Calculated properties

| compound | symmetry | case | functional | remark | result |
|---|---|---|---|---|---|
| zinc-blende aluminium phosphide | F-43m | substitutional Au on the Al site (Au(Al)) | r²SCAN with HSE06 band edges | such peaks were too low in GaN | emission peak energy for radiative electron capture in charge state 0 0.94 eV |
| tetragonal BaTiO3 | P4mm | Nb on Ba's site | r²SCAN with HSE06 band edges + a polaron self-interaction correction | the perfect host is probably unstable at 0 K; such peaks were too low in GaN | emission peak energy for radiative hole capture in charge state +2 1.58 eV |
| aluminum antimonide | - | Pt at an interstitial site (Pt(i)) | r²SCAN+rVV10 with HSE06 band edges | a lower state may be missing; such peaks were too low in GaN | emission peak energy for radiative hole capture in charge state -2 1.24 eV |
| B-Ta2O5 | C2/c | Ti on Ta's site | r²SCAN with HSE06 band edges | such peaks were too low in GaN; this method missed its lab check on levels | emission peak energy for radiative electron capture in charge state 0 2.76 eV |
| CuAu-ordered GaAlAs2 | P-4m2 | Ce on Al's site, an ordered alloy | r²SCAN with HSE06 band edges | such peaks were too low in GaN; not checked against measurements | emission peak energy for radiative electron capture in charge state +1 1.37 eV |
| GaAl3P4 | P-43m | Ir on Al's site, an ordered alloy | r²SCAN with HSE06 band edges | such peaks were too low in GaN | emission peak energy for radiative electron capture in charge state +1 1.10 eV |
| GaAl7N8 | Cm | Mn on Al's site, an ordered alloy, on the 4b site with 4 N neighbours at a mean 1.89 Å | r²SCAN with HSE06 band edges | such peaks were too low in GaN; this method missed its lab check on levels | emission peak energy for radiative hole capture in charge state -1 1.97 eV |
| zircon-type hafnium orthosilicate | - | substitutional N on the O site (N(O)) | r²SCAN with HSE06 band edges | such peaks were too low in GaN; this method missed its lab check on levels | emission peak energy for radiative electron capture in charge state 0 3.50 eV |
| magnesium aluminum oxide spinel | - | substitutional K on the Mg site (K(Mg)) | r²SCAN with HSE06 band edges + a polaron self-interaction correction | such peaks were too low in GaN; this method missed its lab check on levels | emission peak energy for radiative electron capture in charge state 0 3.40 eV |
| alpha-bismuth(III) telluride | - | Si at an interstitial site (Si(i)) | r²SCAN+rVV10 with HSE06 band edges | a lower state may be missing; such peaks were too low in GaN; this method missed its lab check on levels | emission peak energy for radiative hole capture in charge state +3 0.28 eV |
| HZO | P-1 | substitutional Sr on the Hf site (Sr(Hf)), atomically ordered alloy | r²SCAN with HSE06 band edges + a polaron self-interaction correction | a charge may not be stable; such peaks were too low in GaN | emission peak energy for radiative electron capture in charge state -1 2.75 eV |
| zinc-blende GeSi | F-43m | K on Ge's site | r²SCAN with HSE06 band edges | not converged with the cell's size; such peaks were too low in GaN | emission peak energy for radiative hole capture in charge state -1 0.64 eV |
| tetragonal AlGaSb2 | P-4m2 | substitutional Fe on the Ga site (Fe(Ga)), atomically ordered alloy | r²SCAN+rVV10 with HSE06 band edges | such peaks were too low in GaN; this method missed its lab check on levels | emission peak energy for radiative electron capture in charge state 0 0.51 eV |
| zinc-blende ZnS | - | substitutional Bi on the S site (Bi(S)) | r²SCAN with HSE06 band edges | such peaks were too low in GaN; this method missed its lab check on levels | emission peak energy for radiative hole capture in charge state -1 1.51 eV |
| cubic Al3As4In | P-43m | substitutional Bi on the In site (Bi(In)), atomically ordered alloy | r²SCAN with HSE06 band edges | such peaks were too low in GaN | emission peak energy for radiative electron capture in charge state +1 1.00 eV |
| monoclinic Al7BN8 | Cm | substitutional Bi on the B site (Bi(B)), atomically ordered alloy | r²SCAN with HSE06 band edges | such peaks were too low in GaN | emission peak energy for radiative electron capture in charge state +1 2.43 eV |
| 2H-molybdenum diselenide | - | Fe at an interstitial site (Fe(i)) | r²SCAN+rVV10 with HSE06 band edges | a lower state may be missing; such peaks were too low in GaN | emission peak energy for radiative hole capture in charge state 0 0.81 eV |